SrMgZnSb2O8 [P3]
functional: MS2
remark: doubtful: the cell and its end members may not have kept one structure
excess enthalpy over a mechanical mixture of P-3 SrMg2Sb2O8 and P-3 SrZn2Sb2O8: 0.524 meV atom⁻¹